First-principles data

With HSE06, we obtain for KTlCu₂Cl₆ (space group No. 148) a calculated E_g of 1.2 eV.

Calculations on K₂PaTe₃ (space group No. 12) with HSE06 yield a calculated E_g of 2.6 eV.